Calculations on an In atom (bonded to 6 O; to 5 O without the defect; 3.86 Å from the defect) at interstitial H (charge -1; as a hydroxyl; nearest metals Zn at 2.5 Å, Zn at 2.5 Å, In at 2.7 Å, In at 2.9 Å and Zn at 3.0 Å) in amorphous oxide of In and Zn in the atomic ratio 1:2 with LAK on r2SCAN geometries (remark: such values missed their lab check, which had only other elements; a learned potential made the glass; it may ionize in a larger cell; metals trap two of the electrons, and in HSE06 such forms are almost never as stable as charge +1; includes a lasting rearrangement of the glass) yield a nuclear quadrupole interaction constant C_Q(¹¹⁵In) of 91 MHz.
With PBE0-D3(BJ)/SMD//B3LYP-D4, we obtain for the aqueous oxidation of the Ge-Si bond of GeH2F-SiH3 (a cluster model of SiGe) by H2O2 (3 further explicit waters, etchant at 1 mol/L, an alternative to the lowest path found, multistep oxidation) (remark: this method missed its lab check; ωB97M-V's barriers for Ge and SiGe are far above those from measured etch rates) a ΔG‡ at 25 °C (maximum rise in G from the reactants or any prior minimum) of 109.7 kJ/mol.
Calculations on a C atom (bonded to 2 C and O) of intact adsorbed phenol on bare (100)-oriented silicon surface with asymmetric dimers in a primitive (2×2) pattern (surface coverage 0.85 nm⁻²) with r2SCAN on r2SCAN+rVV10 geometries (remark: less sure, as electrons probably drifted into a level that the hole pulls down) yield a Bader atomic charge q(C) in the core-hole final state, hole charge counted of -0.63 e and a Bader electron gain ΔN of the adsorbate in response to core ionization (overestimates the transferred charge) of 0.36.
With HSE06, we obtain for a pair made of N-site F and Ga-site Ge in α-GaN (lowest-energy configuration for each charge state) (remark: the pair may not be bound; not checked against measurements) a defect level E(+3/+1) − E_v, hydrostatic strain with ΔV/V₀ = -1.5% of 1.450 eV, a defect level E(+3/+1) − E_v, hydrostatic strain with ΔV/V₀ = +1.5% of 1.505 eV, a (+3/+1) charge transition level above the VBM at -2% biaxial strain in the (001) plane of 1.346 eV, a (+3/+1) charge transition level above the VBM at +2% biaxial strain in the (001) plane of 1.433 eV, a Fermi level above E_V at which the stable charge state changes between +3 and +1, for the lowest-energy defect orientation at -1% strain under uniaxial stress along [100] of 1.405 eV and a Fermi level above E_V at which the stable charge state changes between +3 and +1, for the lowest-energy defect orientation at +1% strain under uniaxial stress along [100] of 1.449 eV.
With rev-vdW-DF2, we obtain for BCl3 on clean Cu(110) (molecularly adsorbed at 0.93 per nm²) a shortest B_ads–Cu_surf bond distance of 2.19 angstrom.
Calculations on In-site Cd in bixbyite In2O3 in Ia-3 (In sublattice position coordinated by 6 O atoms, mean separation 2.19 Å, total spin magnetization 2 μB (charge state +1), 1 μB (charge state 0)) with HISS + one-dimensional multiphonon theory with HSE06 coupling (remark: the same atoms are lower as another defect; the carrier changes its orbital on the way; from an extrapolated curve; other routes probably dominate; such values missed their lab check badly, and real capture can be far faster) yield a direct multiphonon electron capture cross-section at 300 K, charge state +1 of 1.6e-20 cm².
With HSE06 on r2SCAN geometries, we obtain for an O atom (bonded to 1 In, 1 Ga and 1 Zn; 2.86 Å from the defect) at interstitial H (charge -1; as H on metal; nearest metals Ga at 1.7 Å, In at 2.1 Å, Zn at 3.5 Å, Ga at 3.6 Å and Ga at 3.8 Å) in amorphous multicomponent oxide with In, Ga and Zn cations in a mole ratio of 1:2:1 (remark: such values missed their lab check; a learned potential made the glass; usually not the lowest form at this charge; includes a lasting rearrangement of the glass) a C_Q (e²qQ/h) of ¹⁷O of 5.64 MHz.
Calculations on the aqueous cleavage of the Ge-N bond of GeF3-NHGe(OH)3 (a cluster model of the oxidised surface of a nitride of Ge) by HCl (3 further explicit waters, etchant at 1 mol/L, its parts already together, an alternative to the lowest path found, associative path) with r2SCAN-D4/SMD//B3LYP-D4 (remark: this method missed its lab check; rough, as a constrained structure stands in for a saddle) yield a ΔG‡ at 25 °C (maximum rise in G from the reactants or any prior minimum) of 47.1 kJ/mol.
Calculations on the gas-phase oxidative addition RhCl3 + CH4 → RhH(CH3)Cl3 with transition-state theory with Eckart tunneling on CCSD(T)//ωB97X-D3(BJ) (remark: the same calculation in ωB97M-V missed its lab check on rates; a ground state's spin is unsure; a large T1 diagnostic; a lower saddle may exist; needs a change of spin, so may be far slower; may be far slower at low pressure; a path in another spin may be far faster; its basis overbinds saddles with such heavy atoms, so the barrier is probably too low) yield a base-10 logarithm of the bimolecular rate constant in cm³ molecule⁻¹ s⁻¹ for the triplet path at 100 °C in the high-pressure limit of -26.3, a base-10 logarithm of the bimolecular rate constant in cm³ molecule⁻¹ s⁻¹ for the triplet path at 200 °C in the high-pressure limit of -23.3, a base-10 logarithm of the bimolecular rate constant in cm³ molecule⁻¹ s⁻¹ for the triplet path at 300 °C in the high-pressure limit of -21.3 and a base-10 logarithm of the bimolecular rate constant in cm³ molecule⁻¹ s⁻¹ for the triplet path at 400 °C in the high-pressure limit of -19.8.
With LAK on r2SCAN geometries, we obtain for an O atom (bonded to 4 In; 3.18 Å from the defect) at an O vacancy (charge +2; the missing O was bonded to 1 In and 2 Zn; nearest metals In at 2.2 Å, Zn at 2.3 Å, Zn at 2.5 Å, In at 3.2 Å and In at 3.7 Å) in amorphous oxide of In and Zn in the atomic ratio 5:1 (remark: such values missed their lab check; a learned potential made the glass) a C_Q (e²qQ/h) of ¹⁷O of -1.95 MHz.
Calculations on an ordered monolayer of the aminosilane C12H29NSi (O-H* + R-SiMe2(NMe2) → O-SiMe2R* + HNMe2, R = octyl) on α-Al2O3(1-102) (hydroxylated, terminal OH 4.1/nm², bridging OH 4.1/nm²) with r2SCAN+rVV10 on rev-vdW-DF2 geometries (remark: not checked against measurements; a small difference, which magnifies errors) yield a reaction energy per additional molecule as coverage goes from 2.05 to 2.74 nm⁻² (negative if favourable) of -0.8 eV.
Calculations on a pair made of Zn-site Ag and Zn-site Na in sphalerite (ZnS) (lowest-energy configuration for each charge state) with r2SCAN (remark: not checked against measurements) yield a lowest principal value of the elastic dipole tensor for q = -1, E_F = E_VBM (positive = expansive) of 5.5 eV, a middle eigenvalue of the elastic dipole tensor, charge state -1, E_F at the valence band maximum (positive for lattice expansion) of 10.4 eV and a largest elastic dipole eigenvalue at charge -1, Fermi energy at the valence-band maximum (positive if the lattice expands) of 10.8 eV.
Calculations on Sb-for-Si substitution at the CSL interface of B20 CoSi(001) and TiN(111) (N-terminated) (solute on an Si site 1.8 Å from the interface, one per 1.15 nm², 6:15 cell match, 0° rotation, TiN strain 1.5% and -2.4%) with r2SCAN (remark: not checked against measurements; an idealized interface, with no sites tried inside the TiN; r2SCAN probably overstates its magnetism; may not be fully relaxed; the host has moments that may be an artifact; the interface was relaxed in a higher electronic state) yield a ΔE_seg from a substitutional site in bulk CoSi (negative = attractive) of -0.88 eV.
Calculations on the reaction AlH2(acac)* → AlH(acac)* + H* on Al-terminated NiAl(100) (acac: acetylacetonate) with rev-vdW-DF2 (remark: this method puts whole depositions too far uphill; a bond is so stretched that an adsorbate may be little more than its pieces) yield a reaction energy relative to isolated adsorbed species, without coadsorbate interactions of 0.02 eV.
With HISS, we obtain for Sn-site Ca in rutile SnO2 in P4_2/mnm (spin state with total moment 3 μB for defect charge +1 and 2 μB for defect charge 0) (remark: the spin is unsure) a total mass-weighted distortion ΔQ (+1/0) of 3.18 amu^½ Å and a largest single-atom relaxation between charge states +1 and 0 of 0.17 angstrom.
Calculations on a pair made of O-site N and an O vacancy in rutile GeO2 in P4_2/mnm (charge 0, spin 1/2, about C2v symmetry, nucleus: O with 3 Ge at 1.88 to 1.92 Å, 3.52 Å from the atom with the most spin, mean of 2 alike) with r2SCAN on HSE06 geometries (remark: this charge is never the stable one) yield an eQV_zz/h at the ¹⁷O nucleus of 8.41 MHz and a spin-up minus spin-down electron count in the atom's Voronoi cell of 0.019 electrons.